First-principles data

[DFT (r2SCAN)] SrCa₃Cu₄N₄ (P4̄2m, No. 111): density = 4.57 g/cm³, energy above competing phases = 13 meV/atom, cohesive energy = 4.18 eV/atom
[DFT (r2SCAN)] Zn₂TaN₃ (Cmc2₁, No. 36): density = 7.78 g/cm³, energy above competing phases = -107 meV/atom, cohesive energy = 4.90 eV/atom
[DFT (r2SCAN)] Tl₂Ge₂Te₃ (R3̄m, No. 166): density = 6.91 g/cm³, energy above competing phases = 98 meV/atom, cohesive energy = 2.81 eV/atom, states at Fermi level = 0.10 per eV per atom
[DFT (r2SCAN)] CsNb30C15O6 (Cm): density = 6.99 g/cm³, energy above competing phases = 16 meV/atom, cohesive energy = 7.24 eV/atom, states at Fermi level = 0.31 per eV per atom
[r2SCAN+rVV10] Na2Pt(OH)6 (P-3): density = 4.37 g/cm³, energy above competing phases = -34 meV/atom, cohesive energy = 3.86 eV/atom
[DFT (r2SCAN)] MgScZr3N5 (Cmmm): density = 5.87 g/cm³, energy above competing phases = 37 meV/atom, cohesive energy = 6.53 eV/atom, states at Fermi level = 0.17 per eV per atom
[DFT (r2SCAN)] Ca4Ni3O10 (Pbca): density = 4.58 g/cm³, energy above competing phases = 73 meV/atom, cohesive energy = 4.99 eV/atom
[r2SCAN+rVV10] Ga₄SnSe₇ (Pc, No. 7): density = 4.97 g/cm³, energy above competing phases = -4 meV/atom, cohesive energy = 3.52 eV/atom [lab value: density = 5.009 g/cm³ (monoclinic, single crystal, X-ray density)]
[r2SCAN+U] Ca₈Mo₇O₂₈(BO₃) (P1, No. 1): density = 4.04 g/cm³, energy above competing phases = 43 meV/atom
[DFT (r2SCAN)] Zn₃W₃O₈ (R3̄m, No. 166): density = 9.38 g/cm³, energy above competing phases = 77 meV/atom, cohesive energy = 5.42 eV/atom
[DFT (r2SCAN)] Li₅W₃O₁₁(OH) (P1̄, No. 2): density = 4.78 g/cm³, cohesive energy = 5.53 eV/atom
[DFT (PBEsol)] Nb2Co21C6 (Fm-3m): density = 9.19 g/cm³, energy above competing phases = 13 meV/atom, states at Fermi level = 0.55 per eV per atom
[rev-vdW-DF2] Ga₂Se₅ (C2/m, No. 12): density = 5.08 g/cm³, energy above competing phases = 20 meV/atom
[DFT (r2SCAN)] α-Al₂O₃ (R3̄c, No. 167): density = 3.99 g/cm³, energy above competing phases = -314 meV/atom, cohesive energy = 6.45 eV/atom [lab value: density = 3.99 g/cm³ (hexagonal, 298 K), cohesive energy = 3052 kJ/mol, or 6.326 eV per atom (α, 0 K, from formation enthalpies)]
[r2SCAN+rVV10] In31Bi29O (Cm): density = 8.72 g/cm³, energy above competing phases = 43 meV/atom, cohesive energy = 2.65 eV/atom, states at Fermi level = 0.26 per eV per atom
[DFT (r2SCAN)] PdSeBr (P4₂/mmc, No. 131): density = 6.00 g/cm³, energy above competing phases = -22 meV/atom, cohesive energy = 3.07 eV/atom, states at Fermi level = 0.25 per eV per atom
[DFT (r2SCAN)] Ca₃Nb₄O₁₄ (R3̄m, No. 166): density = 4.16 g/cm³, energy above competing phases = 167 meV/atom, cohesive energy = 6.27 eV/atom
[r2SCAN+rVV10] SrGa₂Te₄ (I422, No. 97): density = 5.38 g/cm³, energy above competing phases = 11 meV/atom, cohesive energy = 3.44 eV/atom
[r2SCAN+U+rVV10] Cu₃ScO₆ (Cmmm, No. 65): density = 5.46 g/cm³, energy above competing phases = 119 meV/atom
[r2SCAN+U] Cu₃HfTa₃O₁₁ (R3̄c, No. 167): density = 8.44 g/cm³, energy above competing phases = 25 meV/atom
[rev-vdW-DF2] Cs₂Rb₂PdTe₂Cl₂ (Cmmm, No. 65): density = 4.63 g/cm³
[r2SCAN+D4] BiCd₂Br₂ (P2₁/c, No. 14): density = 5.90 g/cm³, energy above competing phases = 69 meV/atom
[DFT (r2SCAN)] MoO₃ (Pc, No. 7): density = 4.09 g/cm³, energy above competing phases = 24 meV/atom, cohesive energy = 5.58 eV/atom [lab value: MoO3 (orthorhombic, Pnma): density = 4.692 g/cm³, cohesive energy = 2136 kJ/mol (atomization energy at 0 K)]
[DFT (r2SCAN)] RbSc₂Hf₄B₁₀O₂ (P6̄m2, No. 187): density = 8.29 g/cm³, energy above competing phases = 73 meV/atom, cohesive energy = 6.75 eV/atom, states at Fermi level = 0.23 per eV per atom